DFT results

- dissociation of adsorbed CH3C(CH3)CH3 into adsorbed CH3C(CH2)CH3 and H on Ru(10-11): optB88-vdW//rev-vdW-DF2 (remark: not checked against measurements) ΔE_r (each adsorbed species calculated separately) -0.72 eV
- reaction Mo((CH3)3CN)2(N(CH3)2)2* → Mo((CH3)3CN)2(N(CH3)2)* + N(CH3)2* on Mo(111): optB88-vdW//rev-vdW-DF2 (remark: this method puts whole depositions too far uphill) ΔE_r (each adsorbed species calculated separately) -1.86 eV
- amorphous SiO2 surface with an OH density of 4.1 nm⁻², reaction phenol → OPh* + H* (by O-H scission, opening one of the surface's Si-O bonds), surface cell area 1.45 nm²: optB88-vdW//r2SCAN+rVV10 (remark: not checked against measurements; one patch of a glass that a learned potential made; the slab has a lower form) E(adsorbed products) − E(separated reactants) -0.91 eV
- bare W(110) surface, reaction Mo(MeCp)(CO)2(NO) → O* + C8H7MoNO2* (Mo(MeCp)(CO)2(NO) = dicarbonyl(methylcyclopentadienyl)(nitrosyl)molybdenum) at a full inhibitor layer of acetylacetone (enol) (bound by Hacac → C5H7O2* + ½ H2; 2.7 per nm²), surface cell area 1.48 nm²: rev-vdW-DF2//r2SCAN+rVV10 (remark: not checked against measurements; a spectator ligand has slipped on or left its metal) E(adsorbed products) − E(separated reactants) -1.10 eV